Formula	Space group	Functional	Result
CoNi$_4$Zn$_2$Si$_8$	I4/mmm, tetragonal	GGA-PBEsol	shear modulus 59 GPa; Young's modulus 157 GPa
barium hexafluoroantimonate	P$\bar{1}$, triclinic	r²SCAN+rVV10	net spin moment 0.00 Bohr magnetons per atom
Ba$_6$IrPt	R3, rhombohedral	r²SCAN	net spin moment 0.00 Bohr magnetons per atom
Mg$_2$Ir$_3$Ge$_5$	I$\bar{4}$3m, cubic	HSE06	calculated E$_g$ 0.00 eV
Sc$_4$SiS$_2$	Cmcm, orthorhombic	r²SCAN	E$_{form}$ -1.49 eV atom⁻¹
Ba$_4$CaTiNb$_2$O$_{12}$	P6$_3$mc, hexagonal	r²SCAN	mass per unit volume 5.71 g/cc; formation energy ΔE$_{cp}$ relative to the most competing phases 20 meV atom⁻¹; cohesion energy 6.36 eV atom⁻¹
VW2B3	Cmcm	r²SCAN+D4	net spin moment 0.00 Bohr magnetons per atom
Cs$_4$Rb$_2$O	I4/mmm, tetragonal	r²SCAN	E$_{form}$ -0.48 eV atom⁻¹